DFT results

| formula | space group | system | theory | remark | result |
|---|---|---|---|---|---|
| TaNbRu | Fmm2 | - | DFT-HSE06 | - | N(E) within ~0.4 eV of EF 0.618 states/eV per atom; excess enthalpy over a mechanical mixture of I4/mmm Ta2Ru and I4/mmm Nb2Ru -3.970 meV atom⁻¹ |
| ordered TiPtS1.5Se2.5 | Pm, #6 | +2.25% uniaxial strain along [001], other dimensions held | rVV10 | - | N(E) within ~0.4 eV of EF 0.298 states/eV per atom; E_strained − E_unstrained 1.034 meV atom⁻¹; uniaxial stress (tension positive) 0.703 GPa |
| W2CoRu5 | I4/mmm, #139 | - | DFT-PBEsol | - | N(E) within ~0.4 eV of EF 0.869 states/eV per atom; VRH shear modulus G 169.5 GPa; Young's modulus (Voigt–Reuss–Hill average) 434.7 GPa; second-order elastic constant C11 605.9 GPa; second-order elastic constant C12 120.0 GPa; second-order elastic constant C13 269.3 GPa |
| V2Cu5Pd | C222, #21 | - | optB86b-vdW | not the ground state | N(E) within ~0.4 eV of EF 0.959 states/eV per atom; spin polarization around the Fermi energy 40.54 %; largest atomic spin magnetic moment 1.405 Bohr magnetons |
| ZnPbGeO4 | Pmc21, #26 | - | r²SCAN+rVV10 | - | N(E) within ~0.4 eV of EF 0.122 states/eV per atom |
| Ir6Zn3ZrAl2 | Immm | - | HISS | - | N(E) within ~0.4 eV of EF 0.161 states/eV per atom |
| Zr5TaPd2Zn4 | I4/mmm, #139 | - | DFT-PBEsol | - | N(E) within ~0.4 eV of EF 0.802 states/eV per atom; highest Gamma-point phonon wavenumber of the calculated cell 222.9 cm^-1 |
| CuPS | Pnma | - | DFT (LDA) | - | N(E) within ~0.4 eV of EF 0.142 states/eV per atom |